Computed values

We ran PBEsol on the (001) face of Cl3 K2 Tl1 [Immm, #71] (thickness t = 20.0 Å) and found that its electron affinity is 1.2 eV.